When the gas-phase ion-pair formation e⁻ + WCl5(NEt2) → WCl5⁻ + NEt2⁺ (rearranged) + e⁻ is calculated with r2SCAN-D4//ωB97X-D3(BJ) (remark: not checked against measurements), the thermochemical reaction threshold ΔE(0 K) is 4.33 eV. When the gas-phase dissociative ionization e⁻ + Al(EtCp)Me2 → Al(EtCp)Me⁺ + CH3 + 2 e⁻ is calculated with CCSD(T)//ωB97X-D3(BJ) (remark: not checked against measurements), the thermochemical reaction threshold ΔE(0 K) is 8.22 eV. We ran r2SCAN-D4//ωB97X-D3(BJ) on the gas-phase dissociative ionization e⁻ + Ni(vtms)(CO)3 → Ni(CO)3 + SiMe3(vinyl)⁺ + 2 e⁻ (vtms: vinyltrimethylsilane) (remark: not checked against measurements; the double hybrid and the other functionals disagree) and found that its thermochemical reaction threshold ΔE(0 K) is 9.77 eV. We ran CCSD(T)//ωB97X-D3(BJ) on the gas-phase dissociative ionization e⁻ + SiCl2(py) → SiCl2⁺ + pyridine + 2 e⁻ (py: pyridine) (remark: not checked against measurements) and found that its thermochemical reaction threshold ΔE(0 K) is 10.67 eV.